An N atom (in C9H23HfN3; bonded to 2 C and Hf; accepting an H bond from O; one of 2 alike) of the adsorbed product of the step O-Hf(NEtMe)3* + H → O-Hf(NEtMe)2(NMeCHMe)* + H2 (earlier: Hf(NEtMe)4 binds at O-H and loses NEtMe as HNEtMe) on α-cristobalite SiO2 (101) with silanol number α_OH = 4.9 nm⁻² (single silanols) (adsorbate coverage of 0.61 per nm²) was studied in PBEsol ΔSCF on r2SCAN+rVV10 geometries (remark: its lab check passed, but had no case like this; the product may have lower forms), where its N 1s binding energy (referenced to the vacuum level of the adsorbate-free surface, calibrated to one measured line) equals 403.24 eV.

Within r2SCAN ΔSCF on r2SCAN+rVV10 geometries, a surface N atom (bonded to H and 2 Si; donating an H bond to N; 2.2 Å below the surface's top heavy atom; one of 5 alike) of non-crystalline Si3N4 functionalized with NH2 at 4.3 groups/nm² and NH at 4.3 groups/nm² (remark: its lab check passed, but had no case like this; one small patch, and a learned potential made the glass; the surface is metastable, as it has a lower form) is found to have a N 1s binding energy (referenced to the vacuum level, calibrated to one measured line) of 401.38 eV, a XPS chemical shift of N 1s from the substrate component of 0.36 eV, an initial-state contribution to the substrate-referenced nitrogen 1s binding-energy shift of 0.12 eV and a N 1s final-state shift vs. the substrate line of 0.24 eV.